Calculated properties

When trigonal ordered In₀.₇₅Ga₀.₂₅Te₀.₅Se₀.₅ (space group P3m1) is calculated with PBE+rVV10L (remark: doubtful: it includes the strain energy of another functional's geometry), the formation enthalpy is -0.38 eV atom⁻¹.
When rhombohedral Pb₃Ge₂Te₅ (space group R3̄m) is calculated with LDA, the formation enthalpy is -0.23 eV atom⁻¹.
When hexagonal ZrSeTe (space group P6₃mc) is calculated with PBE+D3(BJ), the formation enthalpy is -0.99 eV atom⁻¹.
We ran SevenNet-l3i5 (machine-learned potential) on Ba2ZrNbO6 (space group P4/mmm) and found that its formation enthalpy is -2.98 eV atom⁻¹.